Calculated properties

pyridine adsorbed on bare 4H-SiC(11-20), coverage 0.93 per nm², intact by HSE06-D3//r2SCAN+rVV10 (remark: the same calculation in r2SCAN+rVV10 missed its lab check) => adsorption energy (negative if bound) -4.01 eV